First-principles data

AlMg₂AgTe₄ in I-42m, tetragonal, conduction electrons by r2SCAN+SOC → Seebeck coefficient at 900 K (doping 1e+18 per cm³) -484 μV/K, Seebeck coefficient at 900 K (doping 1e+19 per cm³) -300 μV/K, Seebeck coefficient at 900 K (doping 1e+20 per cm³) -188 μV/K, Seebeck coefficient at 900 K (doping 1e+21 per cm³) -118 μV/K
HfAgRbTe₃ in P2₁/m, monoclinic by r2SCAN and r2SCAN+rVV10 → static dielectric constant 16.4